DFT results

Within PBEsol, neutral He in an interstitial position (He<sub>i</sub>) in In<sub>6</sub>Zr (Fm-3m, #225) (28-atom cell, In-rich growth conditions) is found to have a defect formation energy of 0.3 eV.
Within PBEsol, Cu incorporated on the Au sublattice (Cu<sub>Au</sub>) (next to 6 Al and 4 Au) in Al<sub>2</sub>Au<sub>3</sub> (Pnma, #62) (sublattice concentration 1/24) is found to have a substitution energy of 0.6 eV.
Within HSE06, a (11-20) film of GdCuO2 (about 7 Å thick (on the ordered crystal's own axes), with La for the outermost Gd) is found to have a largest spin moment on one atom of 6.910 μB.
Al<sub>4</sub>MoTi (Imma, #74) was studied in HSE06, where its density of states within about 0.4 eV of the Fermi level equals 0.286 states/eV per atom, its spin polarisation near the Fermi level equals -1.67 % and its largest spin moment on one atom equals 0.528 μB.